Calculated properties

| crystal | symmetry | system | method | remark | result |
|---|---|---|---|---|---|
| Pd₂Ge₃ | Pnma | (001) surface plane, 6.3 Å film | GGA-PBEsol | - | vacuum work function 4.44 eV |
| cubic trihafnium tetranitride | I4̄3d | Pt_Hf, 1 in 12 | HSE06 hybrid DFT | doubtful: it includes the strain energy of another functional's geometry | substitution energy 7.91 eV |